Computed values

AuBaSi$_3$ [I4mm] | r²SCAN | basal-plane ρ$_e$-ph at 300 K 13.86 micro-ohm cm | phonon-limited resistivity along the c axis at 300 K 73.55 micro-ohm cm | electron-phonon coupling parameter 0.412 | electron mean free path (EMFP) at 300 K 10.39 nm